{"formula": "As2Te3", "sg": "P-1", "case": "S substituting for As, 1 in 18", "xc": "r²SCAN+D3(BJ)", "substitution energy [eV]": 0.9}
{"formula": "CdZn3Se4", "sg": "Cm", "case": "Al substituting for Zn (site 1 of 3), 1 in 12", "xc": "PBEsol", "substitution energy [eV]": 0.8}
{"formula": "TaAs", "sg": "I4_1md", "case": "antimony at the tantalum position, 1 in 18", "xc": "optPBE-vdW", "substitution energy [eV]": 3.9}
{"formula": "TiTa2NbC4", "sg": "P4mm", "case": "Zr substituting for Ta (site 1 of 2), 1 in 8", "xc": "HSE06", "substitution energy [eV]": -0.4}
{"formula": "Sr5Ag3", "sg": "Fmmm", "case": "lanthanum at the strontium position (4-fold site), 1 in 20", "xc": "PBEsol", "substitution energy [eV]": 0.4}
{"formula": "β-MgMoO4", "sg": "C2/m", "case": "zinc at the magnesium position (site 2 of 2), 1 in 4", "xc": "PBEsol", "substitution energy [eV]": 3.2}
{"formula": "MnB2GeO6", "sg": "R-3", "case": "tin at the boron position, 1 in 8", "xc": "MS-PBEl", "remark": "doubtful: it includes the strain energy of another functional's geometry", "substitution energy [eV]": 6.3}
{"formula": "Ag3SiTe4", "sg": "I-42m", "case": "aluminum at the silicon position, 1 in 5", "xc": "HSE06", "substitution energy [eV]": -0.6}
{"formula": "Ca2Cu3Ga2", "sg": "C2/m", "case": "tin at the gallium position, 1 in 8", "xc": "PET-OMAD-S (machine-learned potential)", "substitution energy [eV]": -0.1}
{"formula": "BaZrO3", "sg": "I4/mcm", "case": "hydrogen at the oxygen position (6-fold site), 1 in 24", "xc": "PBEsol", "substitution energy [eV]": 5.3}
{"formula": "LaRh6Si3Sb", "sg": "P-6m2", "case": "aluminum at the silicon position, 1 in 9", "xc": "r²SCAN-L", "remark": "doubtful: it includes the strain energy of another functional's geometry", "substitution energy [eV]": 0.0}
{"formula": "MoRuCoAl9", "sg": "R3", "case": "nickel at the cobalt position, 1 in 4", "xc": "r²SCAN+rVV10", "remark": "doubtful: it includes the strain energy of another functional's geometry", "substitution energy [eV]": -0.6}
{"formula": "YRh2NiB", "sg": "P2/m", "case": "oxygen at the boron position, 1 in 6", "xc": "HSE06", "substitution energy [eV]": 2.1}
{"formula": "famatinite Cu3SbS4", "sg": "I-42m", "case": "silicon at the sulfur position, 1 in 16", "xc": "MACE-MPA-0 (machine-learned potential)", "substitution energy [eV]": 1.1}
{"formula": "SrAuP", "sg": "P6_3/mmc", "case": "nickel at the gold position, 1 in 8", "xc": "mBEEF", "remark": "doubtful: it includes the strain energy of another functional's geometry", "substitution energy [eV]": 0.4}
{"formula": "V4MnAl", "sg": "P4/mmm", "case": "titanium at the vanadium position (next to 4 Al, 1 Mn and 9 V), 1 in 16", "xc": "r²SCAN+SOC", "substitution energy [eV]": -0.2}